{"formula": "monoclinic HfO2", "sg": "P21/c", "case": "La on Hf's site next to interstitial H, charge -1, spin 1/2, about C1 symmetry, nucleus: Hf with 7 O at 2.03 to 2.26 Å and 1 H at 2.37 Å, with the most spin", "xc": "HSE", "remark": "hardly checked against measurements for such a metal; this charge is never the stable one; the orbital term is left out, and may be large; the isotropic part lacks core polarization", "isotropic hyperfine coupling constant of ¹⁷⁷Hf [MHz]": -20.2, "¹⁷⁷Hf anisotropic hyperfine parameter b (A∥ = a + 2b) [MHz]": 7.40}